Ca$_5$CAs$_2$ [No. 14] by r2SCAN -> D$_{calc}$ 2.96 g/cm^3, energy relative to competing phases 143 meV/atom, cohesive energy of the solid 3.76 eV/atom
Ta$_7$Si [No. 12] by r2SCAN -> D$_{calc}$ 15.43 g/cm^3, energy relative to competing phases 20 meV/atom, cohesive energy of the solid 7.77 eV/atom, D(E$_F$) 0.87 per eV per atom